Simulation summary

| Formula | System | Functional | Remark | Result |
|---|---|---|---|---|
| bare (100)-oriented silicon surface with asymmetric dimers in a primitive (2×2) pattern | surface Si atom (bonded to 3 Si, and to C of the adsorbate; 0.4 Å below the adsorbate-free surface's top heavy atom; one of 2 alike) beside intact adsorbed MgCp2, coverage 0.85 × 10¹⁴ cm⁻² | PBEsol ΔSCF on r2SCAN+rVV10 geometries | its lab check passed, but had no case like this; partly dissociated, with a bond stretched by over 18% | Si 2p3/2 core-electron binding energy (CEBE) from the adsorbate-free substrate's vacuum level on a scale anchored to one measured line 104.69 eV; Si 2p3/2 binding energy shift relative to the substrate peak 0.35 eV |
| α-cristobalite SiO2(101) with 2.4 OSiMe3 and 2.4 OH per nm² | surface Si atom (bonded to 4 O; 4.3 Å below the surface's top heavy atom; one of 4 alike) | HSE06 ΔSCF on r2SCAN+rVV10 geometries | its lab check passed, but had no case like this; one of several forms of this termination | Si 2p3/2 ionization potential (IP, relative to vacuum, aligned to one experimental line) 107.74 eV; Si 2p3/2 binding energy shift relative to the substrate peak -0.12 eV |